{"compound": "In2Au2Sn", "space_group": "P-3m1", "system": "(10-11) surface, 10.1 Å film", "method": "GGA-PBEsol", "surface formation energy [J m-2]": 0.67}
{"compound": "Ca2NbN3", "space_group": "C2/c", "system": "(100) surface, 9.2 Å film", "method": "LDA", "ionization potential (IP) [eV]": 4.68}
{"compound": "In2TeS", "space_group": "Pmn21", "method": "GGA-PBEsol", "density ρ [g/cm^3]": 5.908, "nearest-neighbor distance averaged over all atoms [Å]": 2.629, "lattice parameter along the a axis [Å]": 4.195, "b lattice parameter [Å]": 4.683, "c-axis length [Å]": 11.14, "average distance between S and its 3 nearest neighbours [Å]": 2.592}
{"compound": "TiCrC", "space_group": "R3m", "system": "neutral V_Cr, 36 atoms/cell", "method": "r²SCAN", "DOS near EF (about ±0.4 eV) [states/eV per atom]": 0.751}
{"compound": "TiNi₂ZnAl₄", "space_group": "I4/mmm", "system": "Nb_Ti, site fraction 1/4", "method": "optB88-vdW", "DOS near EF (about ±0.4 eV) [states/eV per atom]": 0.390}
{"compound": "CuBC₄N₄", "space_group": "P4̄3m", "system": "vanadium atom occupying a Cu lattice site, site fraction 1/4", "method": "GGA-PBEsol", "remark": "doubtful: two programs disagree under PBEsol", "largest atomic spin magnetic moment [μB]": 2.006}
{"compound": "Mg₃Cd₃Zn₂O₈", "space_group": "Amm2", "system": "neutral V_Cd (site 1 of 2), vs. pure elements, 32 atoms/cell", "method": "WC", "remark": "doubtful: it includes the strain energy of another functional's geometry", "defect formation energy [eV]": 3.66}
{"compound": "NbPt₄Pd₂", "space_group": "C2/m", "method": "PET-OMAD-S (machine-learned potential)", "remark": "without LO-TO splitting", "highest phonon wavenumber at q = 0 (without LO–TO splitting) [cm-1]": 197}